DFT results

Calculations on a surface Hf atom (bonded to 5 O; 1.9 Å below the surface's top heavy atom; one of 3 alike) of bare amorphous HfO2 with PBEsol ΔSCF on r2SCAN+rVV10 geometries (remark: its lab check passed, but had no case like this; one small patch, and a learned potential made the glass; less sure for a transition metal in a compound) yield an E_B(Hf 4f7/2) − E_B(substrate Hf 4f7/2) of 0.18 eV.

Calculations on wurtzite GaN with Mg on 12.5% of the cation sites and Ti on 12.5% of the cation sites (stress-free, one quasi-random Ga36Mg6Ti6N48 cell) with DFT-r2SCAN (remark: not checked against measurements) yield an a-axis lattice parameter of 3.225 Å and a unit-cell dimension along the c axis of 5.183 Å.

Calculations on interstitial H in the Rh(100) subsurface (H coverage of 1.7 atoms/nm², most favorable site at most 2.15 Å beneath the surface) with r2SCAN+rVV10 on rescaled rev-vdW-DF2 geometries (remark: the same calculation in rev-vdW-DF2 missed its lab check on pure metals) yield an absorption energy of H relative to ½ H2(g) (negative = exothermic) of 0.31 eV and a ΔE vs. H(ads) of 0.95 eV.

With scalar-relativistic ωB97M-V, we obtain for an isolated neutral Y–Re atom pair (lowest electronic state found, relative to the separated-atom limit) (remark: not checked against measurements; lacks spin-orbit coupling, which matters here) an interatomic potential energy U(r) at r = 1.8 Å of 2.460 eV, an interatomic potential energy U(r) at r = 2 Å of -0.219 eV and an interatomic potential energy U(r) at r = 2.2 Å of -1.055 eV.

Calculations on Si-site P complexed with a N-site vacancy in β-Si3N4 (charge -3, spin 1/2, on the N site with 3 Si at a mean 1.74 Å, about Cs symmetry, nucleus: Si with 4 N at 1.72 to 1.74 Å, 4.52 Å from the atom with the most spin, mean of 2 alike) with PBEsol on HSE06 geometries (remark: its atoms moved far from the named sites) yield a Voronoi spin population of the atom of 0.006 electrons.

With DFT-r2SCAN, we obtain for diffusion of the Y_La-V_La complex in hexagonal La2O3 (path: the lowest for long-range travel within one plane, charge -3) (remark: an unconfirmed saddle; not checked against measurements) a migration barrier E_m of 1.92 eV.

With DFT-r2SCAN, we obtain for an O atom (bonded to 2 Ga and 1 Zn; 2.24 Å from the defect) at interstitial H (charge +1; as a hydroxyl; nearest metals Ga at 2.4 Å, Ga at 2.4 Å, Zn at 2.4 Å, Ga at 2.7 Å and Zn at 2.8 Å) in amorphous InGaZnO_x (In/Ga/Zn molar ratio 1/2/1) (remark: such values missed their lab check; a learned potential made the glass) a C_Q(¹⁷O) of 4.92 MHz and an electric field gradient asymmetry parameter of 0.41.

Calculations on gaseous Ir(dmae)2⁺ (singlet, cation of: bis(2-dimethylaminoethoxo)iridium) with ωB97X-D3(BJ) yield an Ir–O distance (center to ligand) of 1.852 Å, an Ir–N distance (center to ligand) of 2.094 Å, a N–Ir–N interatomic angle of 177 deg, a narrowest N–Ir–O angle of 85 deg, a ∠(N–Ir–O)_max of 94 deg and an O–Ir–O interatomic angle of 161 deg.

With DFT-r2SCAN, we obtain for an O atom (bonded to 3 Ga at 1.83 to 1.99 Å) (the lower in coupling of 2 such) in amorphous Ga2O3 (defect-free, quenched sample 4) (remark: such values missed their lab check; a learned potential made the glass) a C_Q(¹⁷O) of 4.88 MHz and an electric field gradient asymmetry parameter of 0.38.

Calculations on the gas-phase ligand exchange HfI4 + AlH3 → HfHI3 + AlH2I with ωB97X-D3(BJ) yield a length of the first reactant's hafnium–iodine bond undergoing reaction of 2.64 Å, a Mayer bond order of the reacting Hf-I bond in the first reactant of 1.26, a q(Hf) (Hirshfeld, reactant 1) of 0.39 e, a r(Al-H) for the reacting bond of reactant 2 of 1.59 Å, an Al-H Mayer BO (reacting bond, reactant 2) of 0.95 and a Hirshfeld charge at the Al center of the second reactant of 0.49 e.

With DFT-r2SCAN, we obtain for an O atom (bonded to 2 In and 1 Ga; 2.93 Å from the defect) at interstitial H (charge +1; as a hydroxyl; nearest metals Zn at 2.5 Å, Zn at 2.5 Å, In at 2.8 Å, In at 2.8 Å and Ga at 2.9 Å) in a-InGaZnO4 (low density, 5.24 g/cc) (remark: such values missed their lab check; a learned potential made the glass; includes a lasting rearrangement of the glass; the sign means little, as η is near 1) a C_Q(¹⁷O) of 4.51 MHz and an electric field gradient asymmetry parameter of 0.90.

Calculations on the splitting of surface-bound ZnI into adsorbed zinc and iodine atoms on Mo(110) with harmonic transition-state theory on rev-vdW-DF2 (remark: this method missed its lab check on barriers; the path may rise further; the barrier may be far too high, as the path may not begin at the reactant's lowest pose; the path may not begin at the reactant's pose; only an estimate, as no saddle converged) yield a log10(k_rev/s⁻¹) at 300 °C, per site at unit coverages of 1.9.

Calculations on c-C(CH3)CH2CH2CHCH/Ir(211) with optB88-vdW//rev-vdW-DF2 (remark: the same calculation in rev-vdW-DF2 missed its lab check) yield a reaction energy of formation from gaseous CH4 and gaseous H2 of 3.17 eV.

With DFT-PBEsol, we obtain for the band of the Si-H stretch of SiH bonded to two Cl and Si (one mode per cell) at the reacting site after the step SiHCl3(g) → SiHCl2* + Cl* (at two bonded surface atoms (bare Si and bare Si)) on otherwise H-passivated (110) surface of Si (cell covering 1.3 square nanometres) (remark: not checked against measurements; the product may have lower forms) an IR intensity per cell with the field normal to the surface of 0.0 km/mol.

Calculations on EtCOOH adsorbed on bare Co(0001) (coverage 1.19 per nm², intact) with r2SCAN+rVV10 yield a deformation energy of the surface of 0.09 eV, an E(adsorbate in adsorbed geometry) − E(relaxed free adsorbate) of 0.15 eV, an interaction term of the adsorption energy, with adsorbate and surface in their deformed geometries of -1.20 eV and a nonlocal vdW term of the adsorption energy of -0.38 eV.

Calculations on the gas-phase reaction Al(CH3)BrCl → AlBr + CH3Cl with transition-state theory on CCSD(T)//PBE0-D3(BJ) with Lindemann falloff (remark: the same calculation in ωB97M-V missed its lab check on main-group rates) yield a log10(k/s⁻¹) at 300 °C and 100 Pa N2 of -26.0.